PBE0-D3(BJ)/SMD//B3LYP-D4 predicts that the aqueous cleavage of the Si-C bond of Si(OH)3-C(SiH3)3 (a cluster model of SiC or SiCO) by water (3 further explicit waters, in pure water, an alternative to the lowest path found, associative path) (remark: this method missed its lab check) has a Gibbs free energy barrier at 25 °C (largest rise from the reactants or any preceding minimum) of 120.2 kJ/mol.
DLPNO-CCSD(T)/CBS//B3LYP-D4 plus ωB97M-V/SMD solvation predicts that the aqueous Si(OH)₂F-H + OH⁻ reaction (Si-H bond broken) (associative alternative to the lowest reaction path identified, at 1 M etchant with 3 more explicit waters) (remark: this method missed its lab check) has a Gibbs free energy barrier at 25 °C (largest rise from the reactants or any preceding minimum) of 66.3 kJ/mol.
LC-ωPBE-D3(BJ)/SMD//B3LYP-D4 gives the aqueous cleavage of the Si-O bond of Si(OH)3-OAl(OH)3⁻ (a cluster model of a silicate of Al) by HF (associative alternative to the lowest reaction path identified, at 1 M etchant with 3 more explicit waters) (remark: this method missed its lab check; the metal has fewer neighbors than in many solids, so may react far more easily than its film; the metal may hold too few waters; forms with a further bridge, which can be much lower, were left out) a Gibbs free energy barrier at 25 °C (largest rise from the reactants or any preceding minimum) of 72.2 kJ/mol.
r²SCAN-D4/SMD//B3LYP-D4 predicts that Si–O bond cleavage in Si(OH)₃-OSi(OH)₃ (a cluster model of SiO₂) by H₂F₃⁻ in aqueous solution (3 extra explicit H2O, [etchant] = 1 M, associative pathway) (remark: this method missed its lab check) has a Gibbs free energy barrier at 25 °C (largest rise from the reactants or any preceding minimum) of 40.8 kJ/mol and a base-10 logarithm of the per-bond Eyring rate in s⁻¹ at 25 °C and an etchant concentration of 1 mol L⁻¹ of 5.6.